Crystal	Space group	Functional	Result	experimental value
Ba2SrPbS4	Imma, no. 74	r2SCAN shifted to the HSE06 gap with spin–orbit coupling	index of refraction along a at a wavelength of 589 nm 2.55; refractive index n along [010] at λ = 589 nm 2.60; refractive index n in the crystallographic c direction at λ = 589 nm 2.56	-
CsCr(CO3)2	R-3	r2SCAN+U shifted to the HSE06 gap	ordinary index n_o at 589 nm (E ⊥ c) 1.81; refractive index n in the crystallographic c direction at λ = 589 nm 1.60	-
LiCr2VO6	R3, no. 146	r2SCAN+U shifted to the HSE06 gap	ordinary index n_o at 589 nm (E ⊥ c) 2.73; refractive index n in the crystallographic c direction at λ = 589 nm 2.59	-
PtSeO3	P21/m, no. 11	r2SCAN+rVV10 shifted to the HSE06 gap	refractive index at 589 nm for light polarized nearly perpendicular to the ab plane 2.15; n (λ = 589 nm, E at 5° to a) 2.28; refractive index n along [010] at λ = 589 nm 2.43	-
K2MgSiTe4	I-42m	r2SCAN+rVV10 shifted to the HSE06 gap	ordinary index n_o at 589 nm (E ⊥ c) 2.56; refractive index n in the crystallographic c direction at λ = 589 nm 2.79	-
CaBiSbO6	P-31c, no. 163	r2SCAN shifted to the HSE06 gap	ordinary index n_o at 589 nm (E ⊥ c) 2.02; refractive index n in the crystallographic c direction at λ = 589 nm 1.92	-
Rb4La3CeO8	R-3m, no. 166	r2SCAN+U shifted to the HSE06 gap	ordinary index n_o at 589 nm (E ⊥ c) 1.89; refractive index n in the crystallographic c direction at λ = 589 nm 1.82	-
KIn3O2F6	P-3m1, no. 164	r2SCAN shifted to the HSE06 gap	ordinary index n_o at 589 nm (E ⊥ c) 1.53; refractive index n in the crystallographic c direction at λ = 589 nm 1.47	-
FeCO3	C2/c, no. 15	r2SCAN+U shifted to the HSE06 gap	refractive index at 589 nm normal to the ab plane 1.67; refractive index n along [010] at λ = 589 nm 1.90; index of refraction along a at a wavelength of 589 nm 1.91	FeCO3 (siderite, R-3c): refractive index 1.8804 (at 535 nm, in the basal plane, natural crystal, about 1% MnO)
Cs3GeCl7	P4/mbm	r2SCAN+rVV10 shifted to the HSE06 gap	ordinary index n_o at 589 nm (E ⊥ c) 1.76; refractive index n in the crystallographic c direction at λ = 589 nm 1.75	-
Tl3ScS3	P21/m, no. 11	r2SCAN+rVV10 shifted to the HSE06 gap	refractive index n along [010] at λ = 589 nm 3.32; 589 nm refractive index for polarization 41° off the c-axis 3.33; n (λ = 589 nm, E at 44° to a) 3.49	-
LiUBr6	C2, no. 5	r2SCAN+rVV10 shifted to the HSE06 gap	n (λ = 589 nm, E at 3° to a) 2.11; refractive index n along [010] at λ = 589 nm 2.14; refractive index at 589 nm for light polarized nearly perpendicular to the ab plane 2.15	-